Simulation summary

GAM run on Ru2Si [Pnma] finished: electronic DOS in a window of about ±0.4 eV centered on the Fermi energy = 0.842 states/eV per atom
LDA run on SnAsTe3 [R3m], sheet, 2 layers finished: electronic DOS in a window of about ±0.2 eV centered on the Fermi energy = 0.475 states/eV per atom
PBEsol run on LaSb2O4Cl [P4/mmm] finished: calculated bandgap energy = 0.54 eV
PBEsol run on TaRhCu4 [F-43m] finished: bulk modulus K = 221 GPa
r2SCAN run on Hf2Zr2C3O [R-3m], substitutional sulfur on the oxygen site, 1 in 4 finished: cell parameter a = 3.319 angstrom, c = 32.65 angstrom, average distance from the dopant site to its 6 nearest neighbors = 2.522 angstrom, relative change in volume per atom = 3.055 %
HSE06 run on NbInS2 [P-6m2], (11-20) facet, 6.6 Å film (remark: doubtful: it includes the strain energy of another functional's geometry) finished: surface energy σ = 1.07 J/m2
PBEsol run on CoCuSn2 [P-3m1], (10-10) facet, 6.9 Å film finished: calculated bandgap energy = 0.00 eV
BLYP run on ε-FeSi [P213], Zn substituting for Fe, 1 in 16 (remark: doubtful: it includes the strain energy of another functional's geometry) finished: substitution energy = 1.45 eV
r2SCAN run on RhIn5 [Pmma], substitutional thallium on the indium site (site 2 of 4), 1 in 20 finished: electronic DOS in a window of about ±0.4 eV centered on the Fermi energy = 0.340 states/eV per atom
v2-sregTM run on Ru2Ni5Ge2Si2 [P3m1], neutral nickel vacancy (next to 3 Ge, 5 Ni, 3 Ru and 3 Si), 33-atom cell finished: electronic DOS in a window of about ±0.4 eV centered on the Fermi energy = 0.610 states/eV per atom
SCAN+rVV10 run on MnCr2O8, two-dimensional crystal finished: VBM depth below vacuum = 9.11 eV
PBEsol run on Y4RhNi [C2/c], (001) surface, 10.1 Å film finished: electronic DOS in a window of about ±0.2 eV centered on the Fermi energy = 0.998 states/eV per atom
HSE06 run on Ti2MoAlC2 [P63mc], neutral Al-on-Ti antisite (3-fold site), 48-atom cell, from the pure elements (remark: doubtful: it includes the strain energy of another functional's geometry) finished: formation enthalpy = 1.98 eV
HSE06 run on Sr3Zn3SiGe2 [R32] finished: formation energy = -0.49 eV per atom
PBEsol run on CoNi2Cu [I4/mmm], (100) facet, 7.0 Å film finished: work function Φ = 4.89 eV
r2SCAN run on Al6PAsSb4 [P1], neutral P interstitial, 48-atom cell finished: greatest distance moved by any host atom = 1.457 angstrom